We ran r2SCAN on ordered YTa₀.₅Nb₀.₅O₄ (space group P2) and found that its shortest Nb–neighbor distance in the first coordination shell is 1.854 Å and its maximum first-shell Nb–neighbour separation r_max is 1.977 Å.